Calculated properties

Task: estimate the DFT-r2SCAN result for monoclinic La2AgSBr5 (Cm).
Answer: net magnetic moment μ 0.00 μB/atom

Q: What does DFT-r2SCAN give for rhombohedral SrHf(BO3)2 (R-3)?
A: The calculated minimum direct band gap is 5.93 eV.